First-principles data

Sc$_{3}$RuAl$_{2}$ (space group P4/mmm), neutral point defect Sc$_\text{Ru}$, simulation box of 24 atoms; r²SCAN+SOC; D(E) averaged from about 0.4 eV below to about 0.4 eV above E$_{F}$ 0.490 states/eV per atom
YCu4P2 (space group P42/mnm); HISS; D(E) averaged from about 0.4 eV below to about 0.4 eV above E$_{F}$ 0.203 states/eV per atom
Cu3Sn (space group P63/mmc), Mn substituting for Cu, 1 in 18; PBEsol; D(E) averaged from about 0.4 eV below to about 0.4 eV above E$_{F}$ 0.320 states/eV per atom; spin polarisation in the vicinity of the Fermi level -9.95 %; net μ$_{spin}$ per cell 3.411 μ_B; maximum atom-resolved spin moment 3.272 μ_B
L12 Fe$_{3}$Ge, point defect Cr$_\text{Fe}$, 1 out of 24; r2SCAN; D(E) averaged from about 0.4 eV below to about 0.4 eV above E$_{F}$ 0.455 states/eV per atom; spin polarisation in the vicinity of the Fermi level -4.88 %; net μ$_{spin}$ per cell 59.98 μ_B; maximum atom-resolved spin moment 2.748 μ_B
Zr$_{5}$Ge$_{4}$ (space group P6$_{3}$/mcm), point defect Nb$_\text{Zr}$ (8-fold site), 1 out of 20; HISS; D(E) averaged from about 0.4 eV below to about 0.4 eV above E$_{F}$ 0.333 states/eV per atom
CrIr$_{2}$Rh (space group I$\bar{4}$m2); r2SCAN; D(E) averaged from about 0.4 eV below to about 0.4 eV above E$_{F}$ 0.913 states/eV per atom; spin polarisation in the vicinity of the Fermi level 16.84 %; maximum atom-resolved spin moment 2.311 μ_B
Ba$_{3}$AuGa (space group Fmmm); rev-vdW-DF2; D(E) averaged from about 0.4 eV below to about 0.4 eV above E$_{F}$ 0.840 states/eV per atom
NiCuAl$_{4}$ (space group P$\bar{3}$m1), neutral point defect Vac$_\text{Ni}$, simulation box of 24 atoms; r2SCAN; D(E) averaged from about 0.4 eV below to about 0.4 eV above E$_{F}$ 0.364 states/eV per atom